When hcp titanium is calculated with HSE06 hybrid DFT, the density of states within about 0.4 eV of the Fermi level is 0.686 states/eV per atom. We ran HSE06 hybrid DFT on AuAg2SiSe4 in I-42m (remark: doubtful: it includes the strain energy of another functional's geometry) and found that its formation energy is -0.2 eV/atom. We ran optB88-vdW on LaTa2Ir2 in I4/mmm and found that its density of states within about 0.4 eV of the Fermi level is 0.621 states/eV per atom. We ran HSE06 hybrid DFT on neutral V$_{\mathrm{Ti}}$ in ZrTiNb$_2$N$_4$ in P3m1 (32-atom cell) and found that its density of states within about 0.4 eV of the Fermi level is 0.250 states/eV per atom. We ran r2SCAN meta-GGA on Zr$_{\mathrm{Nb}}$ in Hf$_2$NbSb in P4/mmm (1 in 8) and found that its substitution energy is 0.0 eV. We ran MACE-MPA-0 (machine-learned potential) on Ti$_5$Te$_4$(110) in I4/m (21.4 Å film) and found that its surface energy is 0.4 J/m2. We ran HSE06 hybrid DFT on neutral Al$_{\mathrm{As}}$ (next to 1 Al and 3 In) in In$_4$Al$_3$As$_7$ in Imm2 (28-atom cell, from the pure elements) (remark: doubtful: it includes the strain energy of another functional's geometry) and found that its formation energy is 3.2 eV. When the (010) surface of RbBeCl3 in Cmc21 (20.6 Å film) is calculated with DFT-LDA, the ionization potential is 6.7 eV. When Zr$_3$In$_2$Al(110) in P4/mmm (8.7 Å film) is calculated with DFT-LDA (remark: doubtful: it includes the strain energy of another functional's geometry), the surface energy is 1.6 J/m2. We ran vdW-DF2 on β-ZrSi in Cmcm and found that its density of states within about 0.4 eV of the Fermi level is 0.380 states/eV per atom. We ran r2SCAN meta-GGA on MgNb$_2$Ir$_3$(110) in P4/mmm (8.2 Å film) and found that its work function is 4.5 eV. When an isolated sheet of Ag$_2$CdP$_2$S$_6$ in C2/c (2 layers) is calculated with r²SCAN+D3(BJ), the ionization potential is 6.4 eV.